Computed values

At the r2SCAN+rVV10 level, the rubidium copper bromide Rb2CuBr3 (space group Pnma, No. 62) shows a me* along b of 0.29 m_e, an electron m* (∥ c) of 0.40 m_e and an electron mass parallel to the a-axis of 0.42 m_e.
At the r2SCAN+rVV10 level, C24H18N6 (space group P-1, No. 2) shows an electron mass 6° off the a-axis of 0.34 m_e, a me* at 15° from the (010) plane normal of 2.9 m_e and a me* (⊥ ab) of 31 m_e.